We ran DFT (r2SCAN) on SrCoSi(100) (P4/nmm) (9.7 Å film) and found that its mean distance to the nearest neighbour is 2.476 Å, its distance between the film's outermost nuclei is 8.387 Å and its shortest distance between two atoms is 2.166 Å.
We ran DFT-PBEsol on a neutral Mo monovacancy in MoSn₅ (I4/mcm) (24-atom cell, Mo-rich) (remark: doubtful) and found that its formation energy is 1.21 eV.
When MnRu2As (Fm-3m) is calculated with hybrid DFT (HSE06), the theoretical band gap is 0.00 eV.
When Cs2PoCl2Br4 (I4/mmm) is calculated with DFT-PBEsol, the electron effective mass is 0.46 m_e.